Calculations on RhZnBi4 in P4/mmm with r²SCAN (remark: doubtful) yield an electronic DOS in a window of about ±0.4 eV centered on the Fermi energy of 0.371 states/eV per atom. With r²SCAN, we obtain for PtZn3 (100) in I4/mmm, no. 139 (3.7 Å film) (remark: doubtful) an electronic DOS in a window of about ±0.2 eV centered on the Fermi energy of 0.326 states/eV per atom. With HSE, we obtain for a (001) film of ZrIr2Si (about 10 Å thick (on the ordered crystal's own axes), with Co for the outermost Ir) (remark: doubtful) a WF of 3.7 eV. Calculations on TaNb2Se6H3 in Cm, no. 8 with optB88-vdW yield a cell volume per atom of 17 A^3/atom. With MS1, we obtain for a neutral Ge vacancy in Mn4FeGe3 in P-31m (32-atom cell) an electronic DOS in a window of about ±0.4 eV centered on the Fermi energy of 0.470 states/eV per atom, a spin polarization near the Fermi level of -27.62 %, a total spin magnetic moment of the cell of 60.4 μ_B and a largest single-site spin moment (m_max) of 3.723 μ_B. Calculations on ordered PbS0.25Se0.75 in P2_1/m, no. 11 with PET-OMAD-S (machine-learned potential) yield a Voigt–Reuss–Hill shear modulus of 22.68 GPa, an aggregate Young's modulus Y (VRH) of 58.88 GPa, a ν (Hill average) of 0.298, a longitudinal acoustic velocity (polycrystalline average) of 3.099 km/s, a speed of sound (shear waves, polycrystal) of 1.662 km/s and a Debye characteristic temperature from elastic data of 182.5 K. With r²SCAN, we obtain for a neutral Sb_Ge center in V6GeSb in Pm-3, no. 200 (32-atom cell) an electronic DOS in a window of about ±0.4 eV centered on the Fermi energy of 0.966 states/eV per atom. Calculations on ordered Cs0.5K0.5ZnAs (11-20) in P-3m1, no. 164 (8.4 Å film) with HSE12 yield a CBM depth below vacuum of 2.0 eV. With HSE, we obtain for Zn2GaNO2 in Cmc2_1, no. 36 a calculated energy gap of 2.6 eV. Calculations on a neutral Ta_Zr center in a sheet of Zr2TaSe6 (36-atom cell) with r2SCAN+SOC yield an electronic DOS in a window of about ±0.4 eV centered on the Fermi energy of 0.392 states/eV per atom. Calculations on HfCoNiGa (110) in F-43m, no. 216 (4.2 Å film) with r²SCAN yield a total magnetic moment per atom of 0.1 μB/atom. With HSE, we obtain for ordered Ta1.25Nb0.75O3 in P1, no. 1 an E_form of -2.5 eV per atom. With GGA-PBEsol, we obtain for CsKSiF6 in F-43m, no. 216 an E_form of -3.2 eV per atom. With r²SCAN, we obtain for La6GaSn2 (10-10) in P-62m, no. 189 (21.2 Å film) a WF of 2.6 eV. With vdW-DF2, we obtain for Y2NiZnO6 in R-3, no. 148 a calculated energy gap of 1.5 eV. With EV93, we obtain for a sheet of Sn5S6Se4 a calculated largest energy gap near the Fermi level of 1.339 eV and a calculated occupied-unoccupied gap of 1.339 eV.